Computed values

formula; theory; remark; mass density ρ_m [g/cm^3]; elastic modulus [GPa]; CN_avg; avg. bond length [Å]; formation energy [eV/atom]
As₂₃Ge₁₈Se₃₅Si₂₄ glass; r2SCAN+rVV10; a learned potential made the glass; 4.089; 33.5; 3.05; 2.396; -0.128
As₄₆Se₅₄ glass; r2SCAN+rVV10; a learned potential made the glass; 4.427; 16.7; 2.46; 2.435; -0.0272